crystal & symmetry & case & theory & remark & formation energy E_f [eV] \\
\hline
InAlI4 & P2_1/m & V(In)^{×} defect, relative to the pure elements, supercell of 24 atoms & rVV10 & - & 1.6 \\
Ba2FeTaO6 & Fm-3m & V(Fe)^{×} defect, relative to the pure elements, supercell of 40 atoms & r2SCAN meta-GGA & not the ground state & 8.3 \\